Compound  Symmetry  Theory  Mass density [g/cm^3]  Energy relative to competing phases [meV per atom]  Cohesion energy [eV/atom]
ordered Ga0.8Al0.2Sb  R3m  r2SCAN+rVV10  5.31  1  3.20